Computed values

single layer of In2S3 adopting an α-In2Se3-type lattice, under -1% biaxial strain, relaxed from a polar initial structure, fourfold-coordinated metal at the bottom and sixfold-coordinated metal on top by PBEsol (remark: not checked against measurements; another form is lower than the polar one) -> valence band maximum relative to the vacuum above -6.975 eV, conduction band minimum relative to the vacuum above -5.770 eV